Computed values

When tetragonal ordered GeTe₀.₄S₁.₆ (I4̄, no. 82) is calculated with r2SCAN, the optical dielectric constant calculated with r2SCAN is 6.05.
When monoclinic MoAs₂₃Te₁₂Se₂₄ (Pm, no. 6) is calculated with r²SCAN+rVV10, the compression modulus is 27 GPa.
When tetragonal InTi₂OTe₂ (P4/mmm, no. 123) is calculated with r2SCAN, the mass density is 5.74 g/cm³, the decomposition energy (negative if stable) is 53 meV/atom, the E_coh per atom is 4.52 eV/atom and the density of states at the Fermi level is 0.36 per eV per atom.
We ran r²SCAN+rVV10 on monoclinic Tl₂WO₆ (P2/c, no. 13) and found that its mass density is 9.88 g/cm³, its decomposition energy (negative if stable) is 27 meV/atom and its E_coh per atom is 4.84 eV/atom.
We ran r²SCAN+rVV10 on LaCd3PSe3 (R3m) (elements: metals) and found that its E_form of the lowest-energy stoichiometric antisite pair is 1.62 eV.
We ran HSE06 on Bi2GeO5 (Cmc21) and found that its computed minimum direct band gap is 3.87 eV, its computed fundamental gap including spin–orbit effects is 3.59 eV, its mass density is 7.96 g/cm³ and its decomposition energy (negative if stable) is 20 meV/atom. When Bi2GeO5 (orthorhombic, Cmc21) is measured, the optical gap is 3.35 eV (powder, nanostructure, from absorption edge near 370 nm, nanosheet microflowers, UV-vis diffuse reflectance).
We ran r2SCAN on the (001) face of monoclinic Ba₂PbCeO₆ (P2₁/c, no. 14) and found that its E_surf is 0.91 J/m².
When defect chalcopyrite HgGa₂S₄ is calculated with r2SCAN, the mass density is 4.85 g/cm³, the decomposition energy (negative if stable) is -28 meV/atom and the E_coh per atom is 3.24 eV/atom. Experiment gives it a density of 4.95 g/cm³ (direct experimental density, not x-ray).